Simulation summary

r2SCAN meta-GGA gives LuSeO3F(0 1 0) (P21/m, no. 11) (13.8 Å film) a computed bandgap of 4.38 eV. r2SCAN meta-GGA predicts that a neutral vacancy on the aluminum sublattice (10-fold site) in MnCo2Al4 (R-3m, no. 166) (42-atom cell, from the pure elements) (remark: doubtful) has an E_f of 2.57 eV.